Calculated properties

crystal	space group	system	theory	remark	result
NbGeAs	P4/nmm, No. 129	neutral interstitial germanium (Ge_i), simulation box of 24 atoms	HSE12s	-	electronic density of states near the Fermi level (within about 0.4 eV) 0.301 states/eV per atom
Pd5In	R32, No. 155	neutral indium vacancy (VIn), simulation box of 24 atoms	hybrid DFT (HSE06)	-	electronic density of states near the Fermi level (within about 0.4 eV) 0.914 states/eV per atom
Ti6GaN(11-20) slab	R-3, No. 148	7.7-Å-thick slab	DFT-PBEsol	-	workfunction 3.71 eV
CaCu5-type SrPt5	-	neutral argon interstitial (Ar_i), 36-atom supercell, Sr-rich conditions	hybrid DFT (HSE06)	doubtful: it includes the strain energy of another functional's geometry	energy of formation 4.16 eV
Co2ZnGe(110) slab	P4/mmm, No. 123	10.0-Å-thick slab	HISS	-	electronic density of states near the Fermi level (within about 0.2 eV) 0.383 states/eV per atom
Sn3Si5C6Ge2	P1, No. 1	antimony atom occupying a silicon lattice site (SbSi) (site 5 of 5), 1/10 substitution	DFT-PBEsol	doubtful: the cells may differ in a second way, such as a distortion that only some of them made, so their differences needn't come from the stated change	electronic density of states near the Fermi level (within about 0.4 eV) 0.152 states/eV per atom
MgZr4InC2	P-6m2, No. 187	neutral indium vacancy (VIn), 32-atom supercell, referenced to the pure elements	DFT (r2SCAN)	-	energy of formation 2.71 eV
AgCu5(100) slab	Cmmm, No. 65	10.9-Å-thick slab	hybrid DFT (HSE06)	-	calculated energy gap 0.00 eV
K2AuAgO4(010) slab	Amm2, No. 38	8.6-Å-thick slab	hybrid DFT (HSE06)	-	ionization energy 4.82 eV
InGa2Sb3(110) slab	Cmc21, No. 36	4.3-Å-thick slab	HISS+SOC	-	ionization energy 5.59 eV
Sr2V2O7 (strontium pyrovanadate)	C2/m, No. 12	(110) face, 11.8-Å-thick slab	DFT-PBEsol	-	electron affinity χ 2.77 eV
Sr2GaSbP(100) slab	P21/m, No. 11	20.9-Å-thick slab	r²SCAN+SOC	doubtful: the cells may differ in a second way, such as a distortion that only some of them made, so their differences needn't come from the stated change	workfunction 3.07 eV